At the LDA level, sodium replacing bismuth in rhombohedral Bi2Te3 in R-3m (1 out of 14) (remark: doubtful: it includes the strain energy of another functional's geometry) shows a substitution energy of -0.21 eV.
At the rVV10 level, sulfur replacing tellurium in monoclinic Pt2Se5TaTe in Cm (1 out of 6) shows a density of states within about 0.4 eV of the Fermi level of 0.309 states/eV per atom.